compound & symmetry & case & functional & remark & result \\
\hline
trigonal In₅PdY₃ & P31m, trigonal & - & N12 & - & density of states N(E) averaged over approximately EF ± 0.4 eV 0.377 states/eV per atom \\
monoclinic Ga₂SSeTe & Cm, monoclinic & - & DFT (r2SCAN) & - & volume 27 Å^3/atom \\
AuCu5 & P-62m & (10-10) surface, 15.6 Å film & WC & doubtful & density of states N(E) averaged over approximately EF ± 0.2 eV 0.310 states/eV per atom \\
Sc4Ni4Ga3Si & P2/m & - & PET-OMat-S (machine-learned potential) & - & volume 15 Å^3/atom \\
monoclinic BiSb₃Te₆ & Pm, monoclinic & sheet, 2 layers & r2SCAN+D3(BJ) & - & valence band maximum below the vacuum level 4.9 eV \\
tetragonal KBrF₄ & I4/mcm, tetragonal & O_F, 1 in 16 & GW (G₀W₀@r2SCAN) & - & computed HOMO-LUMO energy gap ΔEHL 4.806 eV \\
chalcopyrite MgGeP₂ & - & Te_P, 1 in 16 & SevenNet-l3i5 (machine-learned potential) & - & substitution energy 0.0 eV \\
hexagonal Al₅Co₂ & P6₃/mmc, hexagonal & Zn_Co (6-fold site), 1 in 8 & r2SCAN-L & doubtful: it includes the strain energy of another functional's geometry & substitution energy 2.6 eV \\
A15 V₃Si & Pm3̄n, cubic & - & DFT-PBEsol & - & density of states N(E) averaged over approximately EF ± 0.4 eV 1.247 states/eV per atom \\
tetragonal Ag₄Mg₂Sr & I4/mmm, tetragonal & - & DFT (r2SCAN) & - & heat of formation -0.2 eV atom⁻¹ \\
tetragonal Ga₆NiCa & P4/mmm, tetragonal & neutral V_Ga (5-fold site), 32-atom cell, from the pure elements & MACE-MPA-0 (machine-learned potential) & - & formation energy E_f 0.7 eV \\
HfPt3S2Se6 & Cm & neutral Se-on-S antisite (next to 1 Hf and 2 Pt), 24-atom cell & r2SCAN+D3(BJ) & - & average outward displacement of the defect's nearest neighbors 0.032 angstrom; maximum host-atom displacement Δr_max 0.075 angstrom \\